Simulation summary

With optB88-vdW//rev-vdW-DF2, we obtain for the (100) surface of IrAl in Pm-3m (outer planes as cut: Al/Ir/Al/Ir at depths of 0.0/1.5/3.0/4.5 Å) (remark: not checked against measurements) an E_surf (at mid-range chemical potentials) of 2.60 J m⁻².

With rev-vdW-DF2, we obtain for Pt in place of one Co atom 4.1 Å below the Al/Co-terminated CoAl(110) surface a signed vertical distance of Pt above the clean slab's top atoms of -4.11 Å, an off-site displacement of Pt of 0.03 Å, a distance between Pt and the closest Al atom of 2.53 Å, a distance between Pt and the closest Co atom of 2.83 Å, a net Bader charge of Pt of -2.67 e and a maximal displacement magnitude among host atoms of 0.13 Å.

With RPBE//rev-vdW-DF2, we obtain for the reaction Mo((CH3)3CN)2(N(CH3)2)* → Mo((CH3)3CN)(N(CH3)2)* + (CH3)3CN* on Mo(321) a forward activation barrier from the adsorbed reactant of 0.64 eV.

Calculations on the CHCCHCHCHC* fragmentation step giving CCHCHCHC* + CH* on an Cu(111) slab with RPBE//rev-vdW-DF2 (remark: not checked against measurements) yield a reaction energy with each species adsorbed separately of 1.27 eV.

Calculations on interstitial Cu in zinc-blende GaP in F-43m (charge +1) with PBEsol yield a radial distance R of the 4 nearest P atoms from Cu of 2.40 Å, a Cu–P bond-stretching stiffness for each of the 4 P atoms closest to Cu of 2.3 eV/Å², a radial distance R of the 6 nearest Ga atoms from Cu of 2.79 Å and a Cu–Ga bond-stretching stiffness for each of the 6 Ga atoms closest to Cu of 1.0 eV/Å².

With transition-state theory on r2SCAN+rVV10, we obtain for the reaction O-H* + ZrCl4 → O-ZrCl3* + HCl on a-SiO2 (4.1 OH/nm²) (lateral cell area 1.45 nm², under 10 Pa of gas) (remark: not checked against measurements; one patch of a glass that a learned potential made; the slab has a lower form) a −kB d ln k_des/d(1/T) of the gaseous product at 250 °C of 0.42 eV, a log10 of the frequency factor for desorption of the gaseous product in s⁻¹ at 250 °C of 15.6 and a log10(k_des/s⁻¹) of the gaseous product at 250 °C of 11.6.

With RPBE ΔSCF on r2SCAN+rVV10 geometries, we obtain for a surface Ru atom (bonded to 9 Ru, and to Mo of the adsorbate; 0.1 Å above the adsorbate-free surface's top heavy atom) beside the adsorbed product of the step MoF6 → MoF5* + F* on Ru(0001) (clean surface) (adsorption density 0.99 nm⁻²) (remark: its lab check passed, but had no case like this; the product may have lower forms) an EB(Ru 3d5/2) (EF = 0, calibrated to one experimental line) of 279.94 eV and a Ru 3d5/2 CLS relative to the substrate component of -0.06 eV.

With detailed balance with unit sticking on rev-vdW-DF2, we obtain for CH3 adsorbed on Si-terminated CoSi2(111) (remark: this method missed its lab check on binding energies) a base-10 logarithm of the desorption rate constant in s⁻¹ at 200 °C of -7.4, a base-10 logarithm of the desorption rate constant in s⁻¹ at 300 °C of -3.3 and a base-10 logarithm of the desorption rate constant in s⁻¹ at 400 °C of -0.4.

With DD-PBE0 on HSE06 geometries, we obtain for a Zr interstitial in monoclinic zirconium oxide (charge +3, spin 1/2, about C1 symmetry, nucleus: Zr with 7 O at 2.01 to 2.26 Å, 2.96 Å from the atom with the most spin) (remark: hardly checked against measurements for such a metal; the orbital term is left out, and may be large; the isotropic part lacks core polarization) an anisotropic component (A∥ − A_iso)/2 of the ⁹¹Zr hyperfine tensor of -1.22 MHz.

Calculations on an O atom (bonded to 2 Ga and 1 Zn; 2.83 Å from the defect) at an O vacancy holding one H (charge -1; as H on metal; the missing O was bonded to 1 Ga and 3 Zn; nearest metals Zn at 2.0 Å, Ga at 2.0 Å, In at 2.1 Å, Zn at 2.8 Å and Ga at 2.9 Å) in amorphous InGaZnO4 (cooled at 3 K/ps) with LAK on r2SCAN geometries (remark: such values missed their lab check; a learned potential made the glass; metals trap two of the electrons, and in HSE06 such forms are almost never as stable as charge +1) yield an oxygen-17 quadrupolar coupling C_Q of 4.56 MHz.

With r2SCAN+rVV10, we obtain for one CH4 molecule in phosphorus-doped oxide (PSG) with 1 P per 8 Si (Si32P4O74 cell) (guest stationary in the most stable position of one cell, its centre 2.99 Å from the nearest atom of the empty glass, nearest guest–host pair H–O at 2.53 Å) (remark: the glass is a bond-switching model) a net charge of the molecule from Bader analysis of 0.01 e, a maximum intramolecular bond distance of 1.092 Å, a maximum atomic displacement of the glass of 0.29 Å and an energy cost of deforming the glass of 0.02 eV.

With rev-vdW-DF2, we obtain for AlCl3 on W(110) with one threefold-hollow O per two surface W atoms in a (2×1) arrangement (coverage 0.88 × 10¹⁴ cm⁻², molecular state) (remark: not checked against measurements; at best metastable, as a reacted form is lower in r2SCAN+rVV10) an adsorption energy referenced to half a gas-phase Al2Cl6 molecule of -1.04 eV.

Calculations on an isolated neutral Ni–Sr atom pair (lowest-energy state found, zero impact parameter, as a function of c.m. collision energy) with scalar-relativistic Hartree-Fock (remark: not checked against measurements) yield a distance of closest approach r0 at E = 10 eV of 1.633 Å, a distance of closest approach r0 at E = 30 eV of 1.297 Å, a distance of closest approach r0 at E = 100 eV of 1.019 Å, a distance of closest approach r0 at E = 300 eV of 0.803 Å, a distance of closest approach r0 at E = 1000 eV of 0.593 Å and a distance of closest approach r0 at E = 3000 eV of 0.4124 Å.

With LAK on r2SCAN geometries, we obtain for an In atom (bonded to 5 O; 3.41 Å from the defect) at interstitial H (charge -1; as a hydroxyl; nearest metals Ga at 2.4 Å, Zn at 2.5 Å, In at 2.6 Å, Zn at 2.7 Å and Ga at 3.1 Å) in amorphous In-Ga-Zn oxide (In:Ga:Zn = 2:1:1) (remark: such values missed their lab check, which had only other elements; a learned potential made the glass; metals trap two of the electrons, and in HSE06 such forms are almost never as stable as charge +1; includes a lasting rearrangement of the glass) a ¹¹⁵In NQCC (C_Q) of -173 MHz.

Calculations on a Si interstitial in rhodium monosilicide in P2_13, #198 with PBEsol (remark: the same calculation in r2SCAN missed its lab check on diffusion in compounds; its lowest form is Si on Rh's site plus Rh interstitial) yield an activation energy for migration of 0.59 eV, an activation energy for diffusion (formation + migration), stoichiometric crystal at 300 °C of 5.80 eV and a diffusion barrier with the lowest metastable state along the pathway as the energy zero of 0.07 eV.

Calculations on the gas-phase reaction SiCl(CH3)3 + SiH(OSiH3)3 → Si(CH3)3(Si(OSiH3)3) + HCl (second reactant: a molecular model of a hydride; surface modeled: silica) with PBE0-D3(BJ)//ωB97X-D3(BJ) (remark: not checked against measurements) yield an enthalpy barrier at 298 K with respect to the free reactants on the singlet potential energy surface of 207.4 kJ mol⁻¹.

Calculations on gaseous Sn(OH)4 (name: tetrahydroxotin) with ωB97X-D3(BJ) yield a central atom–ligand distance d(Sn–O) of 1.941 Å, a narrowest O–Sn–O angle of 106 ° and a widest O–Sn–O angle of 116 °.

With r2SCAN ΔSCF on r2SCAN+rVV10 geometries, we obtain for a Hf atom (in Br3Hf; bonded to 3 Br, and to 3 O of the surface) of the adsorbed product of the step O-H* + HfBr4 → O-HfBr3* + HBr on monoclinic HfO2(-111) hydroxylated to 2.3 bridged and 2.3 terminal OH groups/nm² (adsorption density 0.76 nm⁻²) (remark: not checked against measurements; the product may have lower forms; less sure for a transition metal in a compound) a Hf 4f7/2 binding energy shift relative to Hf bonded to 4 Br in gas-phase HfBr4 of -2.04 eV, a Hf 4f7/2 CLS in the initial-state approximation, relative to Hf bonded to 4 Br in an isolated HfBr4 molecule of -1.11 eV and a final-state component ΔE_final of the Hf 4f7/2 shift from Hf bonded to 4 Br in HfBr4 gas of -0.93 eV.

With rev-vdW-DF2, we obtain for *CH2CHC → *CHCHC + *H over Ir(211) a d(C–H) at the transition state for the bond being cleaved of 1.44 Å, an absolute value of the transition-state imaginary frequency, frozen slab of 701 1/cm, a total net Bader charge of the adsorbed species in the TS geometry of -0.45 e and a zero-point energy correction to the forward activation energy of -0.12 eV.

Calculations on aluminum and niobium co-doped tetragonal-phase HfO2 (P42/nmc), at 6.25% and 6.25% of cation sites, respectively (epitaxially strained to the (001) plane of the polar phase at +2% biaxial strain, in its own lowest-energy orientation, single Hf28Al2Nb2O64 SQS) with LDA (remark: the same calculation in r2SCAN+rVV10 missed its lab check; the tetragonal cell is distorted, and is tetragonal only on average) yield a mean static dielectric constant at fixed strain of 25.7, an out-of-plane static dielectric constant (constant strain, c axis in plane) of 29.0, a lowest principal low-frequency permittivity at constant strain, electronic plus ionic of 17.3, an intermediate principal component of the static permittivity tensor (clamped) of 27.0 and a largest principal static εr at constant strain of 32.9.

With r²SCAN, we obtain for P in an interstitial position in beta-moly disilicide a minimum P–Si interatomic distance in charge state -1 of 2.10 Å.

With B3LYP-D4/C-PCM, we obtain for the aqueous cleavage of the Si-O bond of Si(OH)3-OTi(OH)3 (a cluster model of a silicate of Ti) by HF (3 further explicit waters, etchant at 1 mol/L, associative path) (remark: this method missed its lab check; the metal has fewer neighbors than in many solids, so may react far more easily than its film; the metal may hold too few waters; forms with a further bridge, which can be much lower, were left out) a free-energy increase ΔG at 25 °C between the two states identified by ωB97M-V as setting the barrier of 41.3 kJ mol⁻¹.

Calculations on the etch step (*Si)Ge(OH)3 + H2O(g) → *SiH + Ge(OH)4(g) (H2O breaking the last Ge-Si back bond) on Si(111) with a full layer of H, one on each top Si atom (surface unit cell of 1.15 nm²) with ωB97M-V//r2SCAN+rVV10 with a CCSD(T) cluster correction (remark: r2SCAN+rVV10 missed its lab check on barriers) yield an activation barrier relative to the adsorbed state of 2.17 eV, a transition-state energy relative to the separated reactants of 1.72 eV and a reverse activation energy from the adsorbed products of 1.76 eV.

Calculations on an O atom (bonded to 2 Ga and 1 Zn; 2.53 Å from the defect) at an O vacancy (charge +2; the missing O was bonded to 1 Ga and 3 Zn; nearest metals Zn at 2.3 Å, Zn at 2.4 Å, Ga at 2.7 Å, Zn at 2.7 Å and Zn at 3.2 Å) in amorphous gallium zinc oxide with an atomic Ga:Zn ratio of 1:5 with LAK on r2SCAN geometries (remark: such values missed their lab check; a learned potential made the glass) yield an oxygen-17 quadrupolar coupling C_Q of 3.84 MHz.

Calculations on the gas-phase reaction TiF4 + HI → TiF3I + HF with transition-state theory with Eckart tunneling on r2SCAN-D4//ωB97X-D3(BJ) (remark: the same calculation in ωB97M-V missed its lab check on rates) yield a log10 of the high-pressure-limit rate constant (cm³ molecule⁻¹ s⁻¹) at 100 °C of -19.9, a log10 of the high-pressure-limit rate constant (cm³ molecule⁻¹ s⁻¹) at 200 °C of -18.3, a log10 of the high-pressure-limit rate constant (cm³ molecule⁻¹ s⁻¹) at 300 °C of -17.3 and a log10 of the high-pressure-limit rate constant (cm³ molecule⁻¹ s⁻¹) at 400 °C of -16.6.

Calculations on the CH3CHNCH3* → CH3CNCH3* + H* step on the Si-terminated IrSi(011) slab (axes b < a < c) with rev-vdW-DF2 (remark: this method missed its lab check) yield a forward activation barrier from the adsorbed reactant of 0.37 eV and an apparent activation energy relative to the gas-phase reactant of -1.33 eV.

Calculations on regular Ga–O bond near the interface between amorphous InGaZnO4 and amorphous Al2O3 on top of it (2.3 Å into the amorphous InGaZnO4 from interface 1, total charge 0, reaction: among the atoms of Ga-O + H2, a step that breaks Ga-O, In-O, In-O, In-O, Zn-O, Zn-O, Zn-O, O-Al and H-H and forms In-O, In-O, Zn-O, Zn-H, Zn-O, O-H and O-Al) with r2SCAN + transition-state theory with a kT/h prefactor (remark: one path at one site in one model; a more direct path may be much lower; may include a change elsewhere in the stack; not checked against measurements) yield a common logarithm of the forward rate coefficient in s⁻¹, with zero-point correction, at 125 °C of 1.0, a common logarithm of the forward rate coefficient in s⁻¹, with zero-point correction, at 400 °C of 6.1, a log10 of the ZPE-corrected reverse rate constant in s⁻¹ at 125 °C of 10.2 and a log10 of the ZPE-corrected reverse rate constant in s⁻¹ at 400 °C of 11.6.

With B3LYP-D4/C-PCM, we obtain for the first transition state in the aqueous cleavage of the Si-C bond of Si(NH2)3-CH2SiH3 (a cluster model of SiCN) by F⁻ (3 further explicit waters, etchant at 1 mol/L, associative path; at this point: Si-F forms) an interatomic distance r(Si-C) for the bond to the departing group of 1.906 Å, an abs(ν_imag) of 146 1/cm, a forming Si–F bond distance of 2.293 Å and an angle between the incoming and leaving groups at the reaction center of 179 °.

With r2SCAN+rVV10, we obtain for lanthanum and niobium co-doped tetragonal-phase Hf0.5Zr0.5O2 (P42/nmc), at 12.5% and 12.5% of cation sites, respectively (unstressed, disorder represented by a single Hf12Zr12La4Nb4O64 quasirandom cell) an average effective coordination number of Nb of 4.4, an average length of bonds to Nb of 1.922 Å, an average effective coordination number of O of 3.0 and an average length of bonds to O of 2.127 Å.

Calculations on anatase TiO2 with 2 Nd for Ti and 1 O vacancy in 16 formula units (lowest arrangement found, stress-free, space group P1, the ideal anatase cell's axes a ≤ b, single domain at 0 K and fixed strain) with LDA (remark: the same calculation in r2SCAN+rVV10 missed its lab check; a very soft mode makes the permittivity uncertain along one axis; functionals disagree over twofold along one direction; the cell is polar, so this may be a frozen ferroelectric's response) yield a min. principal dielectric constant (static) of 21.7, a second-largest principal static dielectric constant of 31.8 and a max. principal static k-value of 126.

Calculations on diffusion of interstitial Li in c-boron nitride (path: the lowest for long-range travel, charge +1) with HSE06 (remark: not checked against measurements) yield a ΔP_min, lowest principal value of the transition-state elastic dipole tensor less the orientational average of the ground-state one (P > 0 for expansion) of -8.4 eV, a middle eigenvalue of ΔP = P_saddle − ⟨P_ground state⟩, with ⟨ ⟩ the average over orientations (positive for lattice expansion) of 8.1 eV and a ΔP_max, largest principal elastic dipole of the transition state after subtracting the orientation-averaged ground-state dipole (positive for dilatation of the crystal) of 8.1 eV.

With RPBE, we obtain for C2H2 adsorbed on bare Rh(111) (coverage 1.01 per nm², intact) a shortest C(adsorbate)-Rh(surface) bond length of 2.01 Å.